DFT results

When C25H30Cl2FeN6O8 (P1) is calculated with r2SCAN+rVV10 shifted to the HSE06 gap, the onset of direct absorption at 1 per μm is 3.75 eV, the calculated onset above band gap is 0.08 eV, the onset of direct absorption at 10 per μm is 3.76 eV, the direct absorption at 589 nm is 0.00 per μm and the efficiency of an ideal solar cell 0.5 μm thick by direct absorption is 0.4 %.
When Ga8PtLa2 (P4/mmm) is calculated with r2SCAN, the interband ε2 (3 eV) is 9.3 and the interband ε2 (5 eV) is 8.3.